GGA-PBEsol gives Sn2N2S (space group Immm) a frequency of the lowest Γ-point optical mode (negative values denote imaginary frequencies) of 33.87 cm⁻¹.

GGA-PBEsol gives Li2SO4 (space group Fddd, orthorhombic) a frequency of the lowest Γ-point optical mode (negative values denote imaginary frequencies) of -118.2 cm⁻¹, a mean clamped-ion dielectric constant of 2.560 and a n∞ (orientational average) of 1.600. As measured, Li2SO4 (monoclinic) has a refractive index of 1.465 (at 589 nm, anisotropic crystal).

GGA-PBEsol predicts that ordered Sc0.25Ga0.25Al0.5N (space group Cm, monoclinic) has a frequency of the lowest Γ-point optical mode (negative values denote imaginary frequencies) of 171.9 cm⁻¹.

GGA-PBE predicts that CoFe (space group Pm-3m, cubic) has a frequency of the lowest Γ-point optical mode (negative values denote imaginary frequencies) of 261.4 cm⁻¹.

PET-MAD-S 1.6 (machine-learned potential) predicts that VTaS5 (space group I4mm, tetragonal) has a frequency of the lowest Γ-point optical mode (negative values denote imaginary frequencies) of -88.44 cm⁻¹.

PBE+D3 predicts that CuPt-ordered InGaSb2 (space group R3m) (+2.4% biaxial strain in the (0001) plane) has a frequency of the lowest Γ-point optical mode (negative values denote imaginary frequencies) of 38.34 cm⁻¹.

MACE-MPA-0 (machine-learned potential) gives ZnMgSiO4 (space group Imma, orthorhombic) a frequency of the lowest Γ-point optical mode (negative values denote imaginary frequencies) of 94.87 cm⁻¹.

r2SCAN meta-GGA gives Rh2LiAs (space group Fm-3m, cubic) a frequency of the lowest Γ-point optical mode (negative values denote imaginary frequencies) of 163.3 cm⁻¹.

GGA-PBE gives cubic Al3Zr a frequency of the lowest Γ-point optical mode (negative values denote imaginary frequencies) of 206.0 cm⁻¹.

GGA-PBEsol predicts that a nanosheet of PtTe2 has a frequency of the lowest Γ-point optical mode (negative values denote imaginary frequencies) of 131.6 cm⁻¹.

PET-OMAD-S (machine-learned potential) gives ordered Si0.5Ge0.5 (space group P3m1, trigonal) (under an applied pressure of 1 GPa) a frequency of the lowest Γ-point optical mode (negative values denote imaginary frequencies) of 57.96 cm⁻¹.

PET-OMat-S (machine-learned potential) gives CrCoSb4 (space group P2/m) a frequency of the lowest Γ-point optical mode (negative values denote imaginary frequencies) of 77.31 cm⁻¹.